{"formula": "MoAl2", "sg": "I4_1/amd", "case": "under 6 GPa", "xc": "SevenNet-l3i5 (machine-learned potential)", "atomic volume [Å³ per atom]": 14.7}
{"formula": "ordered RuGe0.25Si0.75", "sg": "R3", "case": "+2% (0001) biaxial strain", "xc": "GGA-PBEsol", "atomic volume [Å³ per atom]": 13.6}
{"formula": "Cd2SO", "sg": "P4/mmm", "case": "-0.5% (110) biaxial strain", "xc": "PET-OMat-S (machine-learned potential)", "atomic volume [Å³ per atom]": 17.3}
{"formula": "Mo3InTe3", "sg": "P6_3/m", "case": "under uniaxial strain of +2% in the [11-20] direction", "xc": "GGA-PBE", "atomic volume [Å³ per atom]": 26.7}